First-principles data

When the reaction NH3* + Cl* → NH2* + HCl* on Si-terminated NbSi2(10-12) is calculated with harmonic transition-state theory on rev-vdW-DF2 (remark: this method missed its lab check on barriers), the base-10 logarithm of the per-site forward rate constant in s⁻¹ at 200 °C and unit coverages is 0.1, the base-10 logarithm of the per-site forward rate constant in s⁻¹ at 300 °C and unit coverages is 2.4, the base-10 logarithm of the per-site forward rate constant in s⁻¹ at 400 °C and unit coverages is 4.0 and the log10 of the backward rate constant in site⁻¹ s⁻¹ at 300 °C and unit coverages is 7.6.
We ran r2SCAN+rVV10 on Ca single atom + V_Se(top) + V_Se(bottom), same column, in free-standing 1H-WSe2 monolayer (remark: not checked against measurements) and found that its through-plane migration barrier across the sheet from the landing site is 4.34 eV.
We ran DFT-r2SCAN on the Ru adatom on Ru/Si-terminated Pnma Ru2Si(010) (ideal truncation of the bulk crystal) (remark: not checked against measurements; its lowest form is Ru on Si's site plus Si adatom; may include the magnetism of the slab's underside; uses lower magnetic states in which it wasn't relaxed; this ideal face wouldn't be stable in equilibrium) and found that its effective attempt frequency ν* (Vineyard) for migration across [100] is 27 THz and its magnitude of the imaginary mode frequency at the saddle point for the hop across [100] is 2.4 THz.
When the reaction B-C + HF → B-F + H-C of one molecule with one B-C bond in amorphous SiBCN with 8% H (modelled as Si28B24N54C8H10) (lowest found in a search over such bonds) is calculated with PBE0-D3(BJ) on r2SCAN+rVV10 geometries (remark: the same calculation in r2SCAN+rVV10 missed its lab check on reaction energies; the glass is a bond-switching model; this glass's gap and easiest reactions may be those of defects), the energy of the product minus that of the free molecule plus the empty glass is -2.26 eV.
When the gas-phase reaction Ta(NtBu)Et3 → Ta(NtBu)HEt2 + C2H4 is calculated with ωB97M-V//PBE0-D3(BJ) (remark: not checked against measurements; the saddle lies below the separated products), the enthalpy of activation at 298 K (one step) is 113.2 kJ/mol, the Gibbs free energy of activation at 298 K and 1 bar (one step) is 120 kJ/mol, the Gibbs free energy of activation at 500 K and 1 bar (one step) is 123 kJ/mol and the Gibbs free energy of activation at 700 K and 1 bar (one step) is 125 kJ/mol.
We ran r2SCAN ΔSCF on the O atom (of those within 4 Å) whose 1s level changes most at an O vacancy (charge +2) in amorphous 2:1:3 indium-gallium-zinc oxide (remark: not checked against measurements; a learned potential made the glass; some sites include a lasting rearrangement of the glass) and found that its dispersion (1 s.d.) of oxygen 1s core-level shifts among 8 sites is 0.47 eV.
When the etch step *HfF4 + *O + HF(g) + HF(g) → *HfF4-F + *O-H + HF(g) (HF splitting its H-F bond over HfF4 and O, with a second HF as the proton's relay) on F-terminated m-HfO2(-111) (18.3 F nm⁻²) (initial bond lengths at one Hf site: Hf–O 1.96, 1.98, 2.22 Å, Hf–F 2.01, 2.05, 2.14, 2.34 Å, cell area 1.31 nm²) is calculated with transition-state theory on ωB97M-V//r2SCAN+rVV10 (remark: not checked against measurements; the products lie above the transition state; the surface is metastable, as it has a lower form), the base-10 logarithm of the forward rate constant in s⁻¹ at 25 °C, with the adsorbed state as the initial state is -10.5, the base-10 logarithm of the forward rate constant in s⁻¹ at 250 °C, with the adsorbed state as the initial state is -0.8 and the base-10 logarithm of the forward rate constant in s⁻¹ at 600 °C, with the adsorbed state as the initial state is 4.4.
We ran ωB97M-V//ωB97X-D3(BJ) on gaseous MoO(NH2) (name: amidooxomolybdenum) and found that its Mo 5s contribution to the orbital occupied by the extra electron at the optimized anion geometry is 64 %, its Mo 4d contribution to the orbital occupied by the extra electron at the optimized anion geometry is 25 %, its O 2p contribution to the orbital occupied by the extra electron at the optimized anion geometry is 4 %, its portion of the geometry-optimised anion's extra-electron orbital falling outside the shells occupied in the free atoms is 6 % and its r.m.s. radius of the attached electron's orbital in the geometry-optimised anion is 2.3 Å.
When tetragonal (P42/nmc) Hf0.5Zr0.5O2:Mg with Mg at a cation-site fraction of 3.12% and compensating V_O at an O-site fraction of 1.56% (coherent with the (111) plane of the polar phase at -1% biaxial strain, in its own most stable orientation, one SQS supercell (Zr16Hf15MgO63)) is calculated with DFT (LDA) (remark: the same calculation in r2SCAN+rVV10 missed its lab check; the tetragonal cell is distorted, and is tetragonal only on average), the mean strain-clamped static permittivity, electronic plus ionic is 44.8, the static κ normal to the film at fixed strain, fourfold axis about 55° off the film normal is 55.1, the lowest principal clamped static permittivity ε^S is 22.2, the intermediate principal value of the clamped static dielectric tensor is 41.5 and the highest principal static k value at fixed strain is 70.7.
When the gas-phase reaction NiBr → Ni + Br is calculated with CCSD(T)//PBE0-D3(BJ) (remark: a ground state's spin is unsure), the bond dissociation enthalpy (BDE) at 298 K is 310.9 kJ/mol.
When W diffusing by the vacancy mechanism in cubic Rh (rhodium) (Fm-3m, No. 225) (substitutional on the Rh site, paired with V_Rh) is calculated with DFT-r2SCAN (remark: not checked against measurements), the E_m (3D) is 2.27 eV, the peak energy of the highest impurity–vacancy exchange step, measured from the most strongly bound impurity–vacancy pair is 2.27 eV and the solute–vacancy binding energy (positive = attractive) is -0.06 eV.
We ran ωB97M-V/SMD//B3LYP-D4 on the combined attack of HF and H3O⁺ on a Si(NH2)3-N(CH3)2 cluster representing SiCN with Si–N bond rupture in aqueous medium (microsolvated by 3 additional H2O, c(preassociated etchant) = 1 mol/L, associative path) (remark: this method missed its lab check; probably overstates the barrier, as another protonated group would leave first; ωB97M-V's Si-N barriers are far below those from measured etch rates) and found that its gas-phase electronic term ΔE‡_gas of the Gibbs energy of activation at 25 °C is 20.2 kJ/mol, its implicit solvation contribution to the free energy barrier at 25 °C is 49.3 kJ/mol, its ΔZPE‡ at 25 °C is -17.4 kJ/mol, its ΔH_therm contribution to ΔG‡(25 °C) is 4.6 kJ/mol and its -TΔS term in the Gibbs free energy barrier at 25 °C is -11.6 kJ/mol.
We ran rev-vdW-DF2//r2SCAN+rVV10 on the reaction O-InMe2* + NH3 → O-InMe(NH2)* + CH4 (co-reactant's ligand exchange; following O-H* + InMe3 → O-InMe2* + CH4; the grafted In is bonded to one O and one OH of the surface) on alpha-cristobalite SiO2 (101) surface, single silanol coverage 4.9 /nm² (1.63 nm² surface cell) (remark: not checked against measurements) and found that its E_ads of the unreacted molecule (negative = bound) is -0.78 eV, its overall reaction energy, from separated reactants to separated products is -0.60 eV, its reaction energy for the lowest-energy site found, between separated reactants and separated products is -0.65 eV, its E(adsorbed products) − E(separated reactants), before desorption is -0.74 eV and its desorption energy of the gaseous product is 0.14 eV.
We ran B3LYP-D4/C-PCM on the second transition state in the aqueous cleavage of the Ti-O bond of Ti(OH)3-OSi(OH)3 (a cluster model of a silicate of Ti) by HF (3 further explicit waters, etchant at 1 mol/L, a path on which the metal first binds the new group; at this point: H transfer) and found that its length of the Ti–O bond to the leaving group is 2.074 Å and its magnitude of the imaginary vibrational frequency is 601 cm^-1.
When the DEA reaction of an isolated Se(NH2) molecule yielding Se⁻ and neutral NH2 is calculated with r2SCAN-D4//ωB97X-D3(BJ) (remark: not checked against measurements), the thermodynamic threshold energy at 0 K is 0.68 eV.
When tetragonal (P42/nmc) HfO2:Al with Al at a cation-site fraction of 6.25% and compensating V_O at an O-site fraction of 1.56% (fully relaxed, single Hf30Al2O63 SQS) is calculated with r2SCAN+rVV10 (remark: the tetragonal cell is distorted, and is tetragonal only on average), the Al effective coordination number is 4.0, the average length of bonds to Al is 1.797 Å, the Hf effective coordination number is 6.6, the average length of bonds to Hf is 2.128 Å, the O effective coordination number is 3.2 and the average length of bonds to O is 2.101 Å.
When the reaction Hf(MeCp)2Me2 → HfC13H15* + H* + H* + CH3* (in which further bonds part too; Hf(MeCp)2Me2 = dimethylbis(methylcyclopentadienyl)hafnium) on clean W(110) (lateral cell area 1.13 nm², under 10 Pa of gas) is calculated with transition-state theory on r2SCAN+rVV10 (remark: this method missed its lab check on sticking probabilities; a higher saddle may lie on the way; crowded by its periodic images; other bonds change too; the adsorbed molecule has a nearly broken bond; with estimated vibrations), the Arrhenius activation energy of the surface reaction starting from the adsorbed state at 250 °C is 0.10 eV, the log10 of the frequency factor for reaction of the adsorbed molecule in s⁻¹ at 250 °C is 13.4 and the log k (base 10, k in s⁻¹) for the surface reaction from the adsorbed state at 250 °C is 12.4.
We ran DFT-r2SCAN on B on Ge's site next to interstitial F in diamond-cubic Ge (Fd-3m) (in its lowest form at each charge) (remark: the pair may not be bound) and found that its trap level E_t − E_v (0/−2) is 0.43 eV, its linear pressure coefficient of ε(0/-2) − E_VBM is -35 meV/GPa and its pressure coefficient of E_C − ε(0/-2) is 82 meV/GPa.
We ran ωB97M-V//ωB97X-D3(BJ) on the neutral loss of CoCl2 from rearranged gaseous CoCl3⁺ yielding Cl⁺ (remark: not checked against measurements) and found that its dissociation energy at 0 K is 4.04 eV.
When *SiClN(C(CH3)(NCH3))(CH3) dissociation to *Me-amd + *SiCl on the Si termination of IrSi(011) (unit cell with b < a < c) (Me-amd: N,N'-dimethylacetamidinate) is calculated with RPBE//rev-vdW-DF2, the activation energy (E_a) relative to the adsorbed reactant state is 1.08 eV.
We ran transition-state theory on rev-vdW-DF2//r2SCAN+rVV10 on (benzene)(1,3-cyclohexadiene)ruthenium adsorbed on amorphous WO3 surface bearing 4.1 OH groups per square nanometer, a model of the native oxide on W metal (1.46 nm² supercell) (remark: not checked against measurements; one patch of a glass that a learned potential made) and found that its Arrhenius E_des for intact molecular desorption at 250 °C is 0.73 eV, its log10 of the molecular desorption rate constant in s⁻¹ at 150 °C is 9.4, its log10 of the molecular desorption rate constant in s⁻¹ at 250 °C is 11.1, its log10 of the molecular desorption rate constant in s⁻¹ at 350 °C is 12.2 and its log10 of the molecular desorption rate constant in s⁻¹ at 450 °C is 12.9.
We ran HSE06 ΔSCF on r2SCAN geometries on a Ga atom (neighbours O at 1.83, 1.93, 2.10 and 2.13 Å; H at 1.63 Å; nearest metal Zn at 2.79 Å; 1.63 Å from the defect) at an O vacancy holding two H (charge 0; as two H on metals; the missing O was bonded to 2 In, 1 Ga and 1 Zn; nearest metals Ga at 1.7 Å, Zn at 2.1 Å, In at 2.5 Å, In at 2.8 Å and Ga at 2.9 Å) in reduced-density amorphous InGaZnO4 (ρ = 5.53 g cm⁻³) (remark: not checked against measurements; a learned potential made the glass) and found that its core-electron binding energy shift ΔCEBE of Ga 2p from the Ga mean in the defect-free film is -0.20 eV.
When the DEA reaction of an isolated Al(OAc) molecule yielding Al⁻ and neutral OAc is calculated with r2SCAN-D4//ωB97X-D3(BJ) (remark: not checked against measurements), the thermodynamic threshold energy at 0 K is 4.39 eV.
We ran r2SCAN + T-matrix and Boltzmann transport on As_O in wurtzite zinc oxide (defect conc. 1E20/cm³, zero charge, 1 unpaired e⁻, directional avg.) (remark: this method missed its lab check; leaves out scattering by the defect's spin or reorientation) and found that its κ_L (300 K, boundary MFP 20 nm) is 8.37 W/(m·K), its κ_L (300 K, boundary MFP 100 nm) is 13.5 W/(m·K) and its κ_L (300 K, boundary MFP 1000 nm) is 18.5 W/(m·K).
We ran DFT-HSE06 on alpha-gallium oxide and found that its nearest-neighbor O–Ga distance (2 Ga atoms) is 1.92 Å, its k_stretch(O–Ga) for the 2 nearest Ga atoms is 6.3 eV/Å², its O–Ga distance (3rd to 4th nearest Ga atoms) is 2.08 Å and its O–Ga bond-stretching force constant k (3rd–4th closest Ga atoms) is 1.1 eV/Å².
When the 8-formula-unit SrTiO3 perovskite supercell with 1 La substituted for Sr and 1 N for O (most favorable arrangement found, cell and ions relaxed, space group P1, referred to pseudo-cubic axes a ≤ b ≤ c) is calculated with DFT-PBEsol (remark: the same calculation in PBEsol on the r2SCAN+rVV10 structure missed its lab check), the high-frequency dielectric constant along a is 6.38, the ion-clamped dielectric constant along b is 6.34 and the high-frequency relative permittivity parallel to the c axis is 6.84.
When dissociative electron ionisation of an isolated GaCl2(NH2) molecule into GaCl2⁺, neutral NH2 and 2 outgoing electrons is calculated with ωB97M-V//ωB97X-D3(BJ) (remark: not checked against measurements), the thermodynamic threshold energy at 0 K is 11.80 eV.
When a Cl atom (in Cl4Mo; bonded to Mo, and to Co of the surface; one of 2 alike) of reacted MoCl5 (split into Cl4Mo (on Co) and Cl (on Co)) on bare Co(0001) (coverage 1.19 per nm²) is calculated with RPBE ΔSCF on r2SCAN+rVV10 geometries (remark: not checked against measurements; other products may be lower), the Cl 2p3/2 binding energy plus the adsorbate-free surface's work function minus the 2p3/2 binding energy of Cl bonded to H in gaseous HCl is -4.22 eV.
When hexagonal TaN (tantalum nitride) (P-6m2, No. 187) (WC prototype, [0001] compression, all other stresses zero) is calculated with DFT-r2SCAN, the bond distance r_Ta–N (bond stretched most by the load, compressive strain 10%) is 2.163 Å, the bond distance r_Ta–N (bond stretched most by the load, compressive strain 12%) is 2.153 Å, the bond distance r_Ta–N (bond stretched most by the load, compressive strain 14%) is 2.144 Å, the bond distance r_Ta–N (bond stretched most by the load, compressive strain 16%) is 2.136 Å, the bond distance r_Ta–N (bond stretched most by the load, compressive strain 18%) is 2.130 Å and the bond distance r_Ta–N (bond stretched most by the load, compressive strain 20%) is 2.125 Å.
When Er_W in 2H-tungsten diselenide is calculated with r2SCAN+rVV10 with HSE06 band edges (remark: the carriers may be the host's own; this method missed its lab check on levels), the zero-phonon line energy E_ZPL for capture of an electron by the defect with charge 0 is 1.07 eV, the d_FC (electron capture, initial charge state 0) is 0.04 eV and the emission FWHM at room temperature for electron capture in charge state 0 is 0.10 eV.
We ran DFT (LDA) on polar orthorhombic ZrO2 (space group 29) with a cation-site Ce fraction of 6.25% ((001) film, +3% biaxial strain, Zr30Ce2O64 SQS cell, single domain, axis 1 = long axis, axis 3 ∥ P (fluorite reference)) (remark: not checked against measurements) and found that its effective d33 of a film clamped by its substrate, along the film normal is -8.64 pm/V.
When the (103) surface of ZrAl3 (I4/mmm) (outer planes as cut: Al/Al/Al/Al at depths of 0.0/0.4/0.8/1.2 Å, number 2 by rising energy of 2 such terminations, which differ deeper down, axes: 4.0 × 4.0 × 17.3 Å) is calculated with r2SCAN+rVV10//rev-vdW-DF2 (remark: not checked against measurements), the WF is 4.2 eV. In experiments on ZrAl3 (phase not stated), the work function is 3.31 eV (1400 K, approximate).